Simulation summary

Si(100)-2×1 surface saturated with H–Si–Si–OH dimers, all oriented the same way within a row, surface Si atom (bonded to H and 3 Si; 2.9 Å below the adsorbate-free surface's top heavy atom) beside reacted HI (split into I (on Si) and H (on Si)), 0.85 nm⁻² coverage by r2SCAN on r2SCAN+rVV10 geometries (remark: the surface is metastable, as it has a lower form; other products may be lower) => ground-state partial charge on Si from Bader analysis 0.59 e, net Bader charge of the core-ionized silicon atom, core-hole charge included -0.80 e
4H-SiC, B_{C}–S_{C} pair, 4H polytype, charge +1, on the C site with 4 Si at 1.89 Å and the C site with 4 Si at 1.88 to 1.90 Å, atom: Si with 2 C at 1.85 Å, 1 B at 1.87 Å and 1 S at 2.20 Å, 1.9 Å from the defect by r2SCAN => ground-state q_Bader(Si) 2.51 e, defect-induced change in the Bader charge on silicon -0.23 e
dried amorphous SiO2 substrate with exposed, strained silicon sites and 1.4 × 10¹⁴ free OH groups per cm², surface Si atom (bonded to 4 O, and to N of the adsorbate; 1.0 Å below the adsorbate-free surface's top heavy atom) beside intact adsorbed ZrCp(NMe2)3, 0.69 nm⁻² coverage by r2SCAN on r2SCAN+rVV10 geometries (remark: one small patch, and a learned potential made the glass; the surface is metastable, as it has a lower form; partly dissociated, with a bond stretched by over 18%; at best metastable, as a reacted form is lower) => ground-state partial charge on Si from Bader analysis 3.19 e, net Bader charge of the core-ionized silicon atom, core-hole charge included 3.23 e
bare β-Si3N4(0001), surface Si atom (bonded to 3 N, and to F of the adsorbate; 0.2 Å below the adsorbate-free surface's top heavy atom) beside the adsorbed product of the step WF5* → WF4* + F* (earlier: WF6 dissociates at its bond to F), coverage 0.67 per nm² by r2SCAN on r2SCAN+rVV10 geometries (remark: the surface is metastable, as it has a lower form; the product may have lower forms) => ground-state partial charge on Si from Bader analysis 3.11 e, net Bader charge of the core-ionized silicon atom, core-hole charge included 3.13 e
clean NiSi(010) (Pnma setting, b the shortest axis), surface Si atom (bonded to 3 Ni and Si, and to Si of the adsorbate; 0.5 Å above the adsorbate-free surface's top heavy atom) beside intact adsorbed SiH2, 0.89 nm⁻² coverage by r2SCAN on r2SCAN+rVV10 geometries (remark: the thin slab distorts; the surface is metastable, as it has a lower form; at best metastable, as a reacted form is lower; a bond of the surface opens) => ground-state partial charge on Si from Bader analysis 0.09 e, net Bader charge of the core-ionized silicon atom, core-hole charge included -0.82 e
bare, unpassivated (-111) surface of the monoclinic polymorph of HfO2, Si atom (in Cl3Si; bonded to 3 Cl, and to Hf of the surface) of the adsorbed product of the step SiCl3* → SiCl2* + Cl* (earlier: Si2Cl6 dissociates at its bond to SiCl3; SiCl3 = trichlorosilyl), 0.76 nm⁻² coverage by r2SCAN on r2SCAN+rVV10 geometries (remark: the product may have lower forms) => ground-state partial charge on Si from Bader analysis 1.59 e, net Bader charge of the core-ionized silicon atom, core-hole charge included 1.30 e, increase in the adsorbate's Bader electron population with the core hole (an overestimate of the charge transfer) 0.28